Simulation summary

| formula | space group | system | theory | remark | electron band mass [m_e] | measured |
|---|---|---|---|---|---|---|
| Mg3SSeTe | Imm2 | - | BLYP+D3(BJ) | - | 0.23 | - |
| orthorhombic zinc germanium dinitride | - | - | PBEsol | - | 0.18 | - |
| Ga3Al2P4As | R3m | +1% (0001) biaxial strain | TPSS | - | 0.36 | - |
| Sr2AlBiO6 | I4/m | - | r²SCAN | - | 0.38 | - |
| cinnabar (mercury(II) sulfide) | P3221 | +3% shear deformation between [1-100] and [11-20] | vdW-DF | - | 0.44 | unstrained HgS (β, F-43m): electron mass = 0.028 m_e |
| Cd2Pb4I11Br | Pm | - | LDA | doubtful | 0.69 | - |
| dilithium oxide (Li2O) | Pnma | +1.5% strain applied along the [001] axis | r²SCAN-L | doubtful: the differences between the cells may be largely numerical noise or rounding | 0.81 | - |
| carbon dioxide (CO2) | P42/mnm | pressure: 1.5 GPa | GLLB-SC | - | 0.86 | - |
| Ni3ZnO7 | R-3 | -1% biaxial strain in the (0001) plane | r²SCAN | - | 1.44 | - |
| NaAg2AlCl6 | R3 | +2.4% (10-10) biaxial strain | PBEsol | - | 0.33 | - |
| C6N4 | P21/c | +0.8% biaxial strain in the (010) plane | PBEsol+D3(BJ) | - | 1.52 | - |
| PbZn4Se5 | I-4m2 | - | r²SCAN | - | 0.52 | - |
| indium orthovanadate-V | - | +0.8% (001) biaxial strain | PBEsol | - | 2.16 | - |
| C10H12N4O5Se | P1 | - | LDA | doubtful | 4.74 | - |
| wurtzite cadmium(II) selenide | - | +6.75% shear deformation between [0001] and [11-20] | EV93 | - | 0.12 | unstrained CdSe (wurtzite, P63mc): electron mass = 0.13 m_e (300 K) |
| silicon(IV) oxide (SiO2) | P6322 | under uniaxial strain of -2.4% in the [0001] direction, other dimensions fixed | r²SCAN+D4 | - | 0.57 | SiO2 (amorphous): electron mass = 0.5 m_e (film, tunnelling effective mass, thermally grown thin oxide, Fowler-Nordheim tunnelling) |
| Cs2ZnSnTeSe3 | Cm | - | PBEsol | - | 0.48 | - |
| dicalcium germanate (Ca2GeO4) | Ama2 | - | r²SCAN | - | 0.44 | - |
| ilmenite-type zinc metagermanate | - | +2.25% shear deformation between [0001] and [1-100] | HSE06 | - | 0.27 | - |
| BeCdHgSe3 | P3m1 | +0.5% (0001) biaxial strain | MVS | - | 0.16 | - |
| SrB2PtO6 | R-3 | -2.4% (0001) biaxial strain | r²SCAN | - | 2.28 | - |
| CaGa2Se2Te2 | Cccm | - | HSE06 | - | 0.33 | - |
| C14H4O12 | P-1 | - | r²SCAN+D3(BJ) | doubtful | 4.70 | - |
| Na2In2S3Te | C2 | on the lattice of Ag2In2S3Te | AM05 | - | 0.25 | - |